Cu3MoN4 (No. 31); HISS; density of states within about 0.4 eV of the Fermi energy 0.349 states/eV per atom
W3NbMo2Ru3Ni3 (No. 2); BEEF-vdW (remark: doubtful: the average over energy may be far from the value at the Fermi level itself, and can even change the other way); density of states within about 0.4 eV of the Fermi energy 0.703 states/eV per atom
Ti2Mo2S5Se3 (No. 156); optB88-vdW; density of states within about 0.4 eV of the Fermi energy 0.290 states/eV per atom
W3Te4 (No. 176); HSE06; density of states within about 0.4 eV of the Fermi energy 0.412 states/eV per atom